| Formula | System | Theory | Remark | Result |
|---|---|---|---|---|
| bare Ru(0001) | reaction HfCp2Me2 → C12H15Hf* + H* (by C-H scission; HfCp2Me2 = bis(cyclopentadienyl)dimethylhafnium) at a full inhibitor layer of (dimethylamino)trimethylsilane (bound by SiMe3(NMe2) → SiC5H14N* + ½ H2; 1.9 per nm²), less one molecule per cell,, 1.57 nm² cell, gas at 10 Pa | transition-state theory on r2SCAN+rVV10 | not checked against measurements; an unconfirmed saddle; no path to this product was searched; the inhibitors move aside, over an unknown barrier; with estimated vibrations | log10 of the reverse rate constant in s⁻¹ (250 °C) -0.2 |
| clean (111) surface of copper | dicarbonyl(cyclopentadienyl)cobalt adsorbed on a full inhibitor layer of aniline (bound by aniline → C6H6N* + ½ H2; 5.4 per nm²), 1.48 nm² cell | r2SCAN+rVV10 | - | shortest distance from the molecule's Co to an inhibitor's H 3.01 Å; height of the precursor's Co above the undisturbed layer's top heavy atom 3.4 Å; net Bader charge of the adsorbed molecule 0.00 e |
| clean TiN(100) | reaction Mo(CO)6 → Mo(CO)5* + CO*, 1.16 nm² cell | r2SCAN+rVV10 | an unconfirmed saddle | Bader charge of the reacting Ti atom at the transition state 1.88 e; Bader charge of the reacting Mo atom at the transition state 1.40 e; Bader charge of the reacting C atom at the transition state 0.62 e |
| amorphous TiO2 with 4.1 OH per nm² | reaction Ru(cymene)(chd) → Ru(cymene)* + chd (Ru(cymene)(chd) = (1,3-cyclohexadiene)(p-cymene)ruthenium), 1.46 nm² cell, gas at 10 Pa | transition-state theory on rev-vdW-DF2//r2SCAN+rVV10 | this method missed its lab check on sticking probabilities; a higher saddle may lie on the way; a lower path may exist; a spin crossing wasn't calculated; one patch of a glass that a learned potential made; the saddle covers only part of the step | log10 of the net rate per site in s⁻¹, ignoring competing reactions (150 °C) -11.8; log10 of the net rate per site in s⁻¹, ignoring competing reactions (250 °C) -9.7; log10 of the net rate per site in s⁻¹, ignoring competing reactions (350 °C) -8.3; log10 of the net rate per site in s⁻¹, ignoring competing reactions (450 °C) -7.3 |
| (110)-oriented Mo with a (2×1) superstructure of O in threefold hollows (one O per two surface Mo atoms) | reaction MoO2Cl2 → MoOCl2* + O*, 1.12 nm² cell | RPBE//r2SCAN+rVV10 | not checked against measurements | reaction energy (from the separated reactants to the adsorbed products) -0.44 eV |
| amorphous SiO2 film surface with an areal OH density of 4.1/nm² | HfCl4 adsorbed on a full inhibitor layer of (dimethylamino)dimethyl(3,3,3-trifluoropropyl)silane (bound by SiMe2(C2H4CF3)(NMe2) + H* → SiC5H10F3* + C2H7N; 2.1 per nm²), 1.45 nm² cell | ωB97M-V//r2SCAN+rVV10 | not checked against measurements; one patch of a glass that a learned potential made; the slab has a lower form | molecular adsorption energy (negative if bound) -0.82 eV |
| clean (0001) surface of cobalt | reaction Ru(chd)(CO)3 → C9H7O3Ru* + H* (by C-H scission; Ru(chd)(CO)3 = tricarbonyl(1,3-cyclohexadiene)ruthenium), 0.84 nm² cell | optB88-vdW//r2SCAN+rVV10 | not checked against measurements | reaction energy (from the separated reactants to the adsorbed products) -2.24 eV |
| amorphous HfO2 film surface with an areal OH density of 6.7/nm² | HfCl4 adsorbed on a full inhibitor layer of octylphosphonic acid (bound by OctPO3H2 + OH* → PC8H17O3* + H* + H2O; 5.0 per nm²), 1.19 nm² cell | ωB97M-V//r2SCAN+rVV10 | not checked against measurements; one patch of a glass that a learned potential made; the reference layer relaxed to a lower form | molecular adsorption energy (negative if bound) -0.41 eV |
| bare W(110) | reaction [C4H9S]* + Mo(C6H6)2 → [C4H9S]Mo(C6H6)* + C6H6 at a full inhibitor layer of butanethiol (bound by BuSH → C4H9S* + ½ H2; 6.1 per nm²), 1.48 nm² cell, gas at 10 Pa | transition-state theory on optB88-vdW//r2SCAN+rVV10 | not checked against measurements; a structure isn't fully relaxed; from a constrained structure, not a true saddle; the final products' energy is unknown; with estimated vibrations | log10 of the net rate per site in s⁻¹, ignoring competing reactions (150 °C) -102.0; log10 of the net rate per site in s⁻¹, ignoring competing reactions (250 °C) -82.6; log10 of the net rate per site in s⁻¹, ignoring competing reactions (350 °C) -69.4 |
| clean (001) surface of C54-TiSi2 | reaction [C2H5O]* + MoO2Cl2 → Cl* + [C2H5O]MoO2Cl at a full inhibitor layer of ethanol (bound by EtOH → C2H5O* + H*; 5.1 per nm²), 1.57 nm² cell, gas at 10 Pa | transition-state theory on r2SCAN+rVV10 | not checked against measurements; from a constrained structure, not a true saddle; the slab has a lower form; the top may be a constrained point on the way into the layer; with estimated vibrations | Arrhenius activation energy of the reaction from the adsorbed state (400 °C) 0.21 eV; log10 of the prefactor of the reaction from the adsorbed state in s⁻¹ (400 °C) 10.4; log10 of the rate constant of the reaction from the adsorbed state in s⁻¹ (400 °C) 8.8; log10 of the reaction probability per collision (400 °C) -4.5 |
| hydroxylated monoclinic ZrO2(-111) facet bearing 4.5 bridging OH groups per square nanometer | reaction O-H* + Ru(EtCp)(dmpd) → O-Ru(dmpd)* + EtCpH (Ru(EtCp)(dmpd) = (2,4-dimethylpentadienyl)(ethylcyclopentadienyl)ruthenium), 1.33 nm² cell | optB88-vdW//r2SCAN+rVV10 | r2SCAN+rVV10 missed its lab check on barriers; crowded by its periodic images | activation barrier (from the adsorbed state) 1.58 eV; transition-state energy (relative to the separated reactants) 0.47 eV |
| Si(110) slab with one H adsorbed on each Si atom of the top layer | reaction Si-H* + Ru(dmbd)(CO)3 → Si-Ru(CO)3(dmbd·H)* (Ru(dmbd)(CO)3 = tricarbonyl(2,3-dimethylbutadiene)ruthenium), 1.25 nm² cell, gas at 10 Pa | transition-state theory on rev-vdW-DF2//r2SCAN+rVV10 | this method missed its lab check on sticking probabilities; with estimated vibrations | log10 of the rate constant of the reaction from the adsorbed state in s⁻¹ (250 °C) -0.3 |